Simulation summary

When ZrTi2NiSi4 (Pm) is calculated with AM05 (remark: doubtful: it includes the strain energy of another functional's geometry), the E_f is -0.69 eV per atom. We ran SOGGA on As substituting for P in Ti8C3P2N3 (P-3m1) (25% As) and found that its density of states within about 0.4 eV of the Fermi energy is 0.351 states/eV per atom. When the (100) tetragonal Hf-Ir-In compound HfIr2In surface (I4/mmm) (4.3-Å-thick slab) is calculated with r2SCAN+D3(BJ)+SOC (remark: doubtful: it includes the strain energy of another functional's geometry), the surface energy γ is 2.39 J/m^2. We ran HSE06 hybrid DFT on the (110) tetragonal Y-Cu-Al compound Y5Cu4Al surface (P4/mmm) (7.3-Å-thick slab) and found that its theoretical band gap E_g is 0.00 eV. When trigonal magnesium gallium sulfide (Mg2Ga2S5) (P-3m1) is calculated with rVV10, the m_h* (harmonic average over directions) is 0.752 m₀. When Ga substituting for Hg (Ga_Hg) (site 3 of 4) in trigonal cadmium mercury telluride (CdHg2Te3) (P3m1) (site fraction 1/12) is calculated with DFT-LDA (remark: doubtful: it includes the strain energy of another functional's geometry), the substitutional energy is 0.17 eV. We ran MS-B86bl on monoclinic Zr-V-Mn compound ZrV6Mn2 (C2/m) and found that its theoretical band gap E_g is 0.00 eV. When Au substituting for Ta (Au_Ta) (site 1 of 2) in hexagonal strontium tantalum oxide (SrTa4O11) (P6_322) (site fraction 1/8) is calculated with HSE06 hybrid DFT, the theoretical maximum bandgap in the neighbourhood of the Fermi energy is 3.060 eV and the theoretical ε(lowest unoccupied) − ε(highest occupied) is 3.060 eV. When trigonal ordered Hf0.75Zr0.25Se1.75Te0.25 (P3m1) is calculated with rev-vdW-DF2, the density of states within about 0.4 eV of the Fermi energy is 0.192 states/eV per atom. We ran DFT-LDA on a sheet of WV3Se8 (Cm) (2 layers) and found that its density of states within about 0.2 eV of the Fermi energy is 0.690 states/eV per atom and its maximum atom-resolved spin moment is 0.465 μ_B. When the neutral Yb vacancy (V_Yb) in hexagonal ytterbium copper antimonide (YbCuSb) (P6_3/mmc) (24-atom supercell) is calculated with r2SCAN+SOC (remark: doubtful), the density of states within about 0.4 eV of the Fermi energy is 3.237 states/eV per atom. When the (0001) surface of Ag6Al (R-3) (9.3 Å film) is calculated with MVS, the density of states within about 0.2 eV of the Fermi energy is 0.298 states/eV per atom.